According to r2SCAN+rVV10 with HSE06 band edges, the Cr_Al defect in Al2SbAs (space group P-4m2, no. 115) (ordered alloy) (remark: such peaks were too low in GaN; this method missed its lab check on levels) has an emission peak if radiative (hole capture at charge -1) of 0.85 eV.

According to r2SCAN with HSE06 band edges + a polaron self-interaction correction, K on Si's site in ZrSiO4 (space group I41/amd) (remark: a charge may not be stable; such peaks were too low in GaN) has an emission peak if radiative (electron capture at charge -2) of 1.94 eV.

At the r2SCAN with HSE06 band edges + a polaron self-interaction correction level, Er on Si's site in HfSiO4 (space group I41/amd) (remark: such peaks were too low in GaN; this method missed its lab check on levels) shows an emission peak if radiative (electron capture at charge 0) of 3.65 eV.

At the r2SCAN with HSE06 band edges level, the H_As defect in Al8SbAs7 (space group F-43m, no. 216) (ordered alloy, 24g Wyckoff site, 4-fold Al coordination, average bond length 2.47 Å) (remark: such peaks were too low in GaN) shows an emission peak if radiative (electron capture at charge +2) of 0.49 eV.

According to r2SCAN with HSE06 band edges, the Re_Cd defect in zinc-blende CdS (remark: such peaks were too low in GaN) has an emission peak if radiative (electron capture at charge +2) of 0.80 eV.

At the r2SCAN with HSE06 band edges level, the W_Al defect in MgAl2O4 spinel (remark: such peaks were too low in GaN) shows an emission peak if radiative (hole capture at charge 0) of 2.81 eV.

According to r2SCAN with HSE06 band edges, the Hf_Ga defect in Ga7AlAs8 (space group F-43m, no. 216) (ordered alloy, 24g Wyckoff site, 4-fold As coordination, average bond length 2.46 Å) (remark: such peaks were too low in GaN; this method missed its lab check on levels) has an emission peak if radiative (hole capture at charge 0) of 1.22 eV.

According to r2SCAN with HSE06 band edges + a polaron self-interaction correction, the K_In defect in InAl3P4 (space group P-43m, no. 215) (ordered alloy) (remark: a charge may not be stable; such peaks were too low in GaN) has an emission peak if radiative (electron capture at charge -1) of 0.67 eV.